Computed values

The (10-10) surface of CoTi6S2 in P-62m (thickness t = 11.6 Å) was studied in vdW-DF-cx, where its work function equals 3.07 eV.

Within DFT (r2SCAN), the (1 0 0) surface of SnCuAg in I4/mmm (thickness t = 8.2 Å) (remark: doubtful: the cells may differ in a second way, such as a distortion that only some of them made, so their differences needn't come from the stated change) is found to have a density of states within about 0.2 eV of the Fermi level of 0.344 states/eV per atom.

Within hybrid DFT (HSE06), a silver dopant on a gold site (AgAu) in AuPt3 in C2/m (1-in-9 replacement) is found to have a substitution energy of -0.25 eV.

The (11-20) surface of InZnAsTe in R3m (thickness t = 6.4 Å) was studied in r2SCAN+rVV10, where its surface energy equals 0.60 J/m2.

Within DFT (r2SCAN), TiMnTe4 in P-3m1 is found to have a density of states within about 0.4 eV of the Fermi level of 0.463 states/eV per atom, a spin polarisation near the Fermi level of 44.60 % and a largest spin moment on one atom of 3.628 μB.

Neutral interstitial oxygen (O_i) in PbCoIrO6 in P312 (27-atom supercell, elemental reference states) was studied in DFT (PBEsol) (remark: doubtful), where its formation energy equals 1.19 eV.

Within r2SCAN-L, B substituting for C (site 4 of 4) in Hf2Ta5C7 in R-3m (4.76% B) is found to have a density of states within about 0.4 eV of the Fermi level of 0.276 states/eV per atom.

A manganese dopant on a nickel site (MnNi) (site 1 of 4) in Ni7Pt3Fe4 in P4/mmm (14.3% Mn-doped) was studied in DFT (PBEsol), where its lattice constant a equals 2.594 Å, its lattice constant c equals 24.61 Å, its mean distance from the doped site to its 12 nearest neighbours equals 2.603 Å and its change in volume per atom equals 0.314 %.